Computed values

| compound | space group | system | functional | remark | result |
|---|---|---|---|---|---|
| α-Al2O3 | R-3c | Ir on Al's site, charge +1, spin 1/2, about C3 symmetry, nucleus: Al with 6 O at 1.84 to 1.99 Å, 3.57 Å from the atom with the most spin, mean of 3 alike | PBEsol on HSE06 geometries | - | ²⁷Al C$_Q$ 2.62 MHz; net spin within the atom's Voronoi cell 0.002 electrons |
| amorphous In2O3 | - | O atom (neighbours In at 2.11 Å (which has 6 O), In at 2.21 Å (5 O), In at 2.29 Å (5 O), In at 2.38 Å (4 O); 2.97 Å from the defect) at an O vacancy holding one H (charge -1; as H on metal; the missing O was bonded to 4 In; nearest metals In at 1.9 Å, In at 2.2 Å, In at 2.4 Å, In at 2.4 Å and In at 3.4 Å) | LAK ΔSCF on r2SCAN geometries | not checked against measurements; a learned potential made the glass; it may ionize in a larger cell; metals trap two of the electrons, and in HSE06 such forms are almost never as stable as charge +1; includes a lasting rearrangement of the glass; without the cell's charged background, about 0.2 eV higher per unit of positive charge | E$_B$(O 1s) − ⟨E$_B$(O 1s, defect-free film)⟩ -0.27 eV |
| gaseous ScCl3(PMe3) | - | name: trichloro(trimethylphosphine)scandium | ωB97M-V//ωB97X-D3(BJ) | not checked against measurements | vertical ionisation energy (VIE) 10.10 eV; adiabatic ionization potential 8.89 eV; vertical first electron affinity 0.13 eV; adiabatic electron affinity (AEA) 0.83 eV; vertical detachment energy of the anion 1.37 eV |
| orthorhombic (oIII, Pca2_1) ZrO$_2$ with 1.56% of its oxygen sites left vacant without charge compensation | - | in its most stable orientation for a coherent match to the (111) plane of the polar polymorph under +2% biaxial strain, Zr$_{32}$O$_{63}$ supercell | HSE06 on r2SCAN+rVV10 geometries | not checked against measurements | offset of the highest occupied level from that of the polar Pca2_1 film, aligned at the anions 0.01 eV; conduction-band offset relative to the polar Pca21 film (anion-aligned) 0.00 eV |
| ZnO (zinc oxide) | - | Os$_{\mathrm{Zn}}$ defect, charge +3, spin 1/2, about Cs symmetry, nucleus: O with 4 Zn at 1.93 to 1.99 Å, 3.94 Å from the atom with the most spin, mean of 2 alike | r2SCAN on HSE06 geometries | - | ¹⁷O nuclear quadrupole coupling e²Qq/h -0.44 MHz; net spin within the atom's Voronoi cell 0.005 electrons |
| hydrogen-terminated silicon (111) with one Si-H bond per top-layer atom | - | etch step (*Si)GeCl3 + HF(g) + H2O(g) → *SiH + GeCl3F(g) + H2O(g) (HF breaking the last Ge-Si back bond, with H2O as the proton's relay), A$_{cell}$ = 1.15 nm² | HSE06-D3(BJ)//r2SCAN+rVV10 with a CCSD(T) cluster correction | r2SCAN+rVV10 missed its lab check on barriers | intrinsic activation barrier (referenced to the adsorbed reactants) 3.18 eV; E$_{TS}$ (relative to separated reactants) 2.49 eV; transition-state energy relative to the adsorbed products 2.58 eV |
| monoclinic HfO2 | P21/c | interstitial H next to interstitial O, net spin 1 μB at charge +2 and 0 μB at charge +1, in a metastable form at charge +2 | hybrid DFT (HSE06) | the pair isn't bound at some charges; the carrier moves to other atoms on the way, and a lower barrier may exist; one charge is only metastable; the host also self-traps holes; such barriers missed their lab check, and real ones can be far lower | classical thermal barrier for hole capture from the 1D configuration-coordinate model, starting charge state +1 0.21 eV |
| hydrogen interstitial defect in amorphous In-Sn-Zn oxide of metal composition In:Sn:Zn = 1:1:1 | - | sample-averaged | DFT (r2SCAN) | a learned potential made the glass; the activation energy is too high, to judge by measurements on In-Ga-Zn oxides | activation energy for long-range migration out of the deepest trap site, charge +1 1.34 eV |
| TS(RuCl₂(CO)₂ + SiH₂Cl₂ → Ru(SiH₂Cl)Cl₃(CO)₂, gas-phase oxidative addition) | - | triplet channel | ωB97X-V | - | magnitude of the imaginary vibrational frequency 110 cm⁻¹; overall charge on the first reactant's atoms by Hirshfeld (stockholder) partitioning 0.08 e; integrated spin density on the atoms of reactant 1 1.56 |
| polar orthorhombic (Pca21) HfO$_2$ with Se on 3.12% of the anion sites | - | unstrained Hf$_{32}$O$_{62}$Se$_2$ supercell | hybrid DFT (HSE06) | not checked against measurements | lattice parameter a 5.283 Å; unit-cell edge b 5.085 Å; c-axis lattice parameter 5.088 Å |
| cubic Y2O3 | Ia-3 | N on O's site next to Si on Y's site, charge 0, C1 symmetry, local vibrational mode: the 3rd highest of 4 | DFT (r2SCAN) | its lab check passed, but had no case like this | harm. freq. 702 cm⁻¹; localised-mode wavenumber in the harmonic approximation for ¹⁵N rather than ¹⁴N on the defect's N site 701 cm⁻¹; wavenumber ν̃ in the harmonic approximation (Si-30 replacing Si-28 on the defect's Si site) 695 cm⁻¹; harmonic vibrational frequency with ¹⁸O substituted for ¹⁶O at an O site 1.72 Å from the defect Si atom 685 cm⁻¹ |
| Si0.5Ge0.5(100)-(2×1), with one H on each dimer atom | - | etch step (*Ge)(*Si)Ge(OH)2 + H2O(g) → (*Si)Ge(OH)3 + *GeH (H2O breaking the Ge-Ge back bond; once the site has reacted with 1 H2O), at the Ge that starts bonded to O at 1.79, O at 1.80, Si at 2.40 and Ge at 2.44 Å, whose 2.44 Å bond breaks, 1.22 nm² cell | r2SCAN+rVV10 | its k-points omit Γ, so the gap may be too wide; one random arrangement of the alloy | slab valence band maximum (VBM) including surface states, relative to vacuum, before reaction -5.07 eV; pre-reaction lowest unoccupied energy level of the slab with respect to vacuum -3.37 eV |
| aniline adsorbed on GaN(10-10), with one NH2 on each top Ga and one H on each top N | - | molecular adsorption, coverage 1.01 nm⁻² | ωB97M-V//r2SCAN+rVV10 | not checked against measurements | electronic adsorption energy ΔE$_{ads}$, exothermic negative -0.72 eV |
| atomic N adsorbed on Pt(111), with a quarter layer of O in fcc hollows (2×2) | - | coverage 0.94 per nm², reacted: NO (with O from the surface, on Pt) | rev-vdW-DF2 | not checked against measurements; other products may be lower | reactive chemisorption energy, gas-phase reference (negative = exothermic) -4.97 eV |
| (101) surface of α-cristobalite SiO$_2$ with 4.9 Q³ silanols/nm² | - | band of the O-H stretch of OH bonded to Si (one mode per cell) at the reacting site after the step O-H* + HfCp2Cl2 → O-Hf(C5H5)2Cl* + HCl, 1.6 nm² per periodic cell | DFT (PBEsol) | not checked against measurements; the product may have lower forms | out-of-plane IR intensity per cell 6.3 km/mol |
| amorphous In-Ga oxide (In:Ga = 1:1) | - | O atom (of a hydroxyl; neighbours Ga at 1.95 Å (which has 5 O), In at 2.16 Å (5 O); H at 0.975 Å; 0.98 Å from the defect) at interstitial H (charge +1; as a hydroxyl; nearest metals Ga at 2.4 Å, Ga at 2.4 Å, In at 2.8 Å, In at 2.9 Å and Ga at 3.0 Å) | LAK with a full core hole on r2SCAN geometries | such values missed their lab check; a learned potential made the glass; includes a lasting rearrangement of the glass | O K-edge XANES onset shift (same atom, with defect minus without) 1.55 eV; O K-edge XAS centroid shift vs. the same atom in the defect-free structure 0.94 eV |
| SiO$_2$ glass with six Si atoms per OH group (represented by Si$_{36}$O$_{75}$H$_6$) | - | reaction Si-OH + CH3OH → Si-OCH3 + H2O of one molecule with one Si-OH bond, 3-bond average, typical sites | r2SCAN+rVV10 | barely checked against measurements; the glass is a bond-switching model; probably about 0.2 eV too low, to judge by coupled cluster on molecules; at some sites a higher saddle may lie on the way | reaction barrier measured from the free molecule and the empty glass 1.00 eV |
| the reaction cyclo[C(CH2CH2)CHCHCHCH]* → cyclo[C(CH2CH)CHCHCHCH]* + H* on Ir(100) | - | - | r2SCAN+rVV10//rev-vdW-DF2 | the same calculation in rev-vdW-DF2 missed its lab check | E$_{TS}$ − E$_{IS}$, with the adsorbed reactant as initial state 0.08 eV |
| h-BN | P63/mmc | N on B's site, at the measured lattice, charge +2, atom: B with 3 N at 1.41 to 1.52 Å, 2.5 Å from the defect | r2SCAN ΔSCF | such values missed their lab check, which had only other elements; less sure, as charge may have moved towards the hole | B 1s core-electron binding energy shift (ΔCEBE) relative to the pristine lattice 2.65 eV; ΔE$_B$(B 1s) due to final-state effects (vs. the pristine host) -0.12 eV |
| GaP (F-43m) with C on 6.25% of the P sites (1.5×10²¹ cm⁻³) | - | periodic array of neutral dopants, at the undoped r2SCAN lattice, no spin-orbit coupling | LAK on r2SCAN geometries | not checked against measurements | number of free holes per dopant atom 1 |
| beta-gallium oxide | C2/m | Ti$_{\mathrm{Ga}}$-H$_{\mathrm{i}}$, charge +1, spin 1/2, on the Ga site with 6 O at a mean 2.00 Å, about C1 symmetry, nucleus: Ti with 6 O at 1.95 to 2.21 Å, part of the defect and with the most spin | r2SCAN on HSE06 geometries | - | net spin within the atom's Voronoi cell 0.898 electrons |
| a single Sb adatom at an A step (with a square microfacet) of Ru(0001) | - | - | DFT (PBEsol) | not checked against measurements | E$_{ads}$(step foot) relative to the gas-phase atom (negative = exothermic) -5.948 eV |
| VN (vanadium nitride) | P-6m2 | vacancy-mediated Bi diffusion, replacing nitrogen, with a nitrogen-site vacancy as its partner | RPBE on r2SCAN geometries | the same calculation in r2SCAN missed its lab check; a structure wasn't relaxed in its final electronic state; an upper bound | Q at fixed vacancy concentration 2.95 eV |
| diffusion of the Si vacancy along the coincidence interface of Si-terminated NiSi2(111) with N-terminated TiN(111) | - | periodic interface cell with 7:12 surface cells, 10.9° between the lattices, TiN strain -2.8% × -2.8% | DFT (PBEsol) | the same calculation in r2SCAN missed its lab check; an idealized interface | segregation energy referenced to the identical defect in bulk NiSi$_2$ (negative values favor segregation) -0.07 eV |